DFT results

- 2H-tin disulfide [P-3m1], at 6 GPa: PBE+D3(BJ) computed E<sub>gap</sub> 0.76 eV [experiment: SnS2 (P-3m1): band gap = 2.22 eV (single crystal, n-type, grown by chlorine vapor transport)]